First-principles data

ωB97M-V/SMD//B3LYP-D4 run on breaking of the In-N bond in a cluster model of InN, In(OH)₂(H₂O)-NHIn(OH)₂(H₂O), on reaction with HF₂⁻ in the aqueous phase, with 3 extra explicit water molecules and 1 M etchant, route where the new group first attaches to the metal (remark: this method missed its lab check; includes the metal's uptake of water; the metal may hold too few waters; forms with a further bridge, which can be much lower, were left out) finished: electronic energy ΔE of the product complex referenced to the free reactants = -121.9 kJ/mol
ωB97M-V/SMD//B3LYP-D4 run on the aqueous cleavage of the Ti-N bond of Ti(OH)3-NH2 (a cluster model of the oxidised surface of a nitride of Ti) by HCl, 3 further explicit waters, etchant at 1 mol/L, its parts already together, a path on which the metal first binds the new group (remark: this method missed its lab check; includes the metal's uptake of water; the metal may hold too few waters) finished: electronic energy ΔE of the product complex referenced to the free reactants = -98.0 kJ/mol
ωB97M-V/SMD//B3LYP-D4 run on Si nitride Si-N bond cleavage by HF₂⁻ (Si(NHSiH₃)₂F-NHSiH₃ cluster, aqueous phase), 3 additional explicit H₂O, etchant at 1 mol L⁻¹, associative reaction path (remark: this method missed its lab check) finished: electronic energy ΔE of the product complex referenced to the free reactants = -121.2 kJ/mol
ωB97M-V/SMD//B3LYP-D4 run on aqueous reaction of HF with Ge(OH)₃-NHGe(OH)₃ (a model cluster for the oxidised surface of germanium nitride) that breaks the Ge–N bond, 3 additional explicit H₂O, etchant at 1 mol L⁻¹, associative reaction path (remark: this method missed its lab check) finished: electronic energy ΔE of the product complex referenced to the free reactants = -81.5 kJ/mol
ωB97M-V/SMD//B3LYP-D4 run on the aqueous cleavage of the Si-N bond of Si(OH)3-NHSiH3 (a cluster model of silicon nitride) by H2O2 (keeping its O-O bond), 3 further explicit waters, etchant at 1 mol/L, associative path (remark: this method missed its lab check) finished: electronic energy ΔE of the product complex referenced to the free reactants = -53.2 kJ/mol
ωB97M-V/SMD//B3LYP-D4 run on Si-Si bond-breaking attack of OH⁻(aq) on the SiH(SiH₃)₂-SiH₃ cluster model of silicon, 3 additional explicit H₂O, etchant at 1 mol L⁻¹, associative reaction path (remark: this method missed its lab check) finished: electronic energy ΔE of the product complex referenced to the free reactants = -112.0 kJ/mol
ωB97M-V/SMD//B3LYP-D4 run on aqueous cleavage of the Si-O bond of Si(OH)3-OCH3 (a cluster model of deposited SiO2) by HF2⁻, 3 additional explicit H₂O, etchant at 1 mol L⁻¹, associative reaction path (remark: this method missed its lab check) finished: electronic energy ΔE of the product complex referenced to the free reactants = -77.9 kJ/mol
ωB97M-V/SMD//B3LYP-D4 run on F⁻ attack on a Sn(OH)₃-OSn(OH)₃ cluster representing SnO₂ with Sn–O bond rupture in aqueous medium, 1 further explicit water, etchant at 1 mol/L, a path on which the metal first binds the new group (remark: this method missed its lab check; includes the metal's uptake of water; the metal may hold too few waters; with so few waters the separated reactants lie too high, so the etchant seems too reactive; forms with a further bridge, which can be much lower, were left out) finished: electronic energy ΔE of the product complex referenced to the free reactants = -109.1 kJ/mol
ωB97M-V/SMD//B3LYP-D4 run on aqueous cleavage of the In-O bond of In(OH)2(H2O)-OZn(OH)(H2O)2 (a cluster model of an oxide of In, Ga, Zn or Sn, such as IGZO or ITO) by oxalic acid, with 3 extra explicit water molecules and 1 M etchant, route where the new group first attaches to the metal (remark: this method missed its lab check; includes the metal's uptake of water; the metal may hold too few waters; forms with a further bridge, which can be much lower, were left out) finished: electronic energy ΔE of the product complex referenced to the free reactants = -149.2 kJ/mol
ωB97M-V/SMD//B3LYP-D4 run on reaction in which HF, acting with H₃PO₄, splits the Si–O bond of Si(OSiH₃)₂(CH₃)–OSiH₃ (a cluster model of a low-dielectric-constant organosilicate) in water, reactants plus 3 explicit H2O, preformed etchant complex conc. 1 M, associative mechanism (remark: this method missed its lab check) finished: electronic energy ΔE of the product complex referenced to the free reactants = -47.3 kJ/mol
ωB97M-V/SMD//B3LYP-D4 run on the aqueous cleavage of the Ti-N bond of Ti(OH)3-NHTi(OH)3 (a cluster model of the oxidised surface of a nitride of Ti) by HO2⁻ (keeping its O-O bond), 3 further explicit waters, etchant at 1 mol/L, a path on which the metal first binds the new group (remark: this method missed its lab check; includes the metal's uptake of water; the metal may hold too few waters; forms with a further bridge, which can be much lower, were left out) finished: electronic energy ΔE of the product complex referenced to the free reactants = -200.2 kJ/mol
ωB97M-V/SMD//B3LYP-D4 run on B–O bond scission by HCl(aq) in the B(OH)₂-OSi(OH)₃ cluster model of borosilicate glass, reactants plus 3 explicit H2O, preformed etchant complex conc. 1 M, associative mechanism (remark: this method missed its lab check) finished: electronic energy ΔE of the product complex referenced to the free reactants = 3.5 kJ/mol